Formula & Space group & System & Theory & Remark & WF [eV] \\
\hline
NbWB & Cmcm & (001) surface, 4.7 Å film & PBEsol & - & 4.0 \\
PaO2 (protactinium dioxide) & Fm-3m & (110) surface plane, 3.8 Å film & HSE06 & - & 2.6 \\
NbRh2Al3 & P4/mmm & (110) surface, 10.4 Å film & HSEsol+SOC & - & 4.5 \\
La5Cu4Zn(101) surface & P4/mmm & 7.1 Å film & PBEsol & - & 3.3 \\
Ti4Al3(0001) surface & P63/m & 6.7 Å film & PBEsol & - & 4.4 \\
IrIn2(110) surface & Fm-3m & 6.7 Å film & LDA & - & 4.7 \\
Ga2S2Te & R-3m & sheet, 2 layers & rVV10 & - & 5.5 \\
Sc2TiB6(10-10) surface & P6/mmm & 13.9 Å film & r²SCAN+D3(BJ)-ATM & - & 3.6 \\
Hf2TaIr(110) surface & P4/mmm & 4.6 Å film & PBEsol & - & 4.1 \\
RuCoCu2Al6 & P3m1 & (11-20) surface, 4.1 Å film & WC & - & 4.3 \\
YB2C(100) surface & Pbam & 6.7 Å film & r²SCAN+D3(BJ) & - & 3.1 \\
Sr6RhGa2 & P-62m & (10-10) surface, 7.6 Å film & HSE06 & - & 2.5 \\
TaCu & - & (101) film, about 10 Å thick ({221} on the underlying cubic axes) & r²SCAN & - & 4.6 \\
TaWMoSe6 & Cm & sheet, 2 layers & rVV10 & - & 5.5 \\
CaMgAuIn(010) surface & Cmc21 & 15.6 Å film & MGGAC & - & 2.9 \\
Ti2Ru3Ga & P-3m1 & (10-10) surface, 11.1 Å film & PBEsol & - & 4.2 \\
V3W3Cr2(010) surface & Immm & 10.7 Å film & GAM & - & 4.6 \\
SrPt2Si(11-20) surface & P6222 & 4.1 Å film & HSE06 & - & 3.1 \\
Zr2NiCu(001) surface & P21/m & 11.9 Å film & vdW-DF-C09 & - & 2.6 \\
Ag5Se & P-62m & (10-10) surface, 4.4 Å film & rMS-RPBEl & doubtful & 4.0 \\
NbRh2Zn(100) surface & I4/mmm & 8.1 Å film & PBEsol & - & 4.6 \\
VPdTe4 & - & bismuth at the vanadium position (Bi_V) in a sheet, 1 in 6 & PBEsol & - & 4.6 \\
UNI & - & neutral U vacancy in a sheet, 24-atom cell & PBEsol & doubtful & 4.2 \\
Ni5SiSe2 & I4/mmm & sheet, 3 layers & rVV10 & - & 4.7 \\